SrCa2Al [P4/mmm] was studied in DFT-r2SCAN, where its lattice constant a equals 3.835 Å and its lattice constant c equals 10.06 Å. Within LDA+SOC, Pt2Cu [I4/mmm] is found to have an energy of formation of -0.1 eV/atom. InAl4AsSb2P2 [Imm2] was studied in DFT-HSE06, where its energy of formation equals -0.4 eV/atom. The (100) surface of Sr2Sc2Bi2S [I4/mmm] (12.2 Å film) was studied in DFT-r2SCAN, where its work function equals 2.9 eV. Within SCAN, the (001) surface of CaBi2O4 [C2/m] (18.3 Å film) is found to have an electron affinity of 3.6 eV. Within rSCAN, Al substituting for Pt (site 2 of 2) in RhPt4Cu7 [P-3m1] (25% Al) is found to have a density of states within about 0.4 eV of the Fermi level of 0.540 states/eV per atom. Within DFT-PBEsol, Sr5Mg4Zn [P4/mmm] is found to have an energy of formation of -0.1 eV/atom. Within DFT-r2SCAN, the (100) La4SSe5 surface [Immm] (t_film = 8.6 Å) is found to have an ionization energy of 5.3 eV.